Calculated properties

1. wurtzite aluminium nitride, nearest-neighbor Y$_{Al}$–Si$_{Al}$ pair, charge -1, C1 symmetry, atom: the defect's Si, with 4 N and 1 Al as neighbours: RPBE at r2SCAN's lattice highest local vibrational mode (LVM) frequency with only this atom allowed to move 508 cm^-1
2. Ta$_4$N$_3$ (space group I4/mmm), F$_{i}$, minimum-energy configuration, F uptake from F$_2$ gas: PBEsol on rescaled r2SCAN geometries (remark: not checked against measurements) energy of solution ΔE$_{sol}$ (ZPE not included) 0.04 eV, solution energy including r2SCAN zero-point energy 0.07 eV